DFT results

1. COH(a) → CO(a) + H(a) on the Rh(100) facet: r2SCAN+rVV10//rev-vdW-DF2 (remark: the same calculation in rev-vdW-DF2 missed its lab check) forward barrier Ea,fwd, referenced to the adsorbed reactant 1.03 eV
2. reaction Al(N(CH3)3)* → Al* + N(CH3)3* on Al/Cu-terminated θ-CuAl2(101): r2SCAN+rVV10//rev-vdW-DF2 (remark: the same calculation in rev-vdW-DF2 missed its lab check) forward barrier Ea,fwd, referenced to the adsorbed reactant 0.86 eV
3. dissociation of adsorbed MoCl5 into adsorbed MoCl4 and Cl on CO-precovered Mo(110) (5.3 CO per nm²), A = 1.12 nm²: RPBE//rev-vdW-DF2 (remark: an adsorbed state may be short-lived; it may split as it lands) forward barrier Ea,fwd, referenced to the adsorbed reactant 0.24 eV
4. the reaction MoCp2* → Mo(Cp)* + (Cp)* on Mo/Si-terminated tetragonal MoSi2(110): optB88-vdW//rev-vdW-DF2 (remark: the same calculation in rev-vdW-DF2 missed its lab check) forward barrier Ea,fwd, referenced to the adsorbed reactant 0.62 eV
5. SiH* → H* + Si* on Co/Si-terminated CoSi2(110): optB88-vdW//rev-vdW-DF2 (remark: the same calculation in rev-vdW-DF2 missed its lab check) forward barrier Ea,fwd, referenced to the adsorbed reactant 0.56 eV
6. the reaction Ni(dmap)2* → Ni(dmap)* + dmap* on Ni/Si-terminated NiSi(111) precovered with 3.9 CH3 per nm², 1.54 nm² cell, dmap: 1-dimethylamino-2-propoxide: r2SCAN+rVV10//rev-vdW-DF2 (remark: the same calculation in rev-vdW-DF2 missed its lab check on clean surfaces' barriers; a bond is so stretched that an adsorbate may be little more than its pieces; the barrier may be far too high, as the path may not begin at the reactant's lowest pose; the saddle has no imaginary mode on a rigid slab; the layer rearranges into a higher form than its reference, and a lower one may exist; DFT didn't follow the whole path) forward barrier Ea,fwd, referenced to the adsorbed reactant 2.46 eV
7. the reaction Al(N(CH3)2)(Me-amd)* → Al(Me-amd)* + N(CH3)2* on Al/Ru-terminated RuAl(110), Me-amd: N,N'-dimethylacetamidinate: RPBE//rev-vdW-DF2 forward barrier Ea,fwd, referenced to the adsorbed reactant 0.80 eV
8. the reaction SiH4* → SiH3* + H* on Ru(10-15) precovered with 1.8 acac per nm², 1.69 nm² cell, acac: acetylacetonate: r2SCAN+rVV10//rev-vdW-DF2 (remark: the same calculation in rev-vdW-DF2 missed its lab check on clean surfaces' barriers; an adsorbed state may be short-lived; it may split as it lands) forward barrier Ea,fwd, referenced to the adsorbed reactant 0.01 eV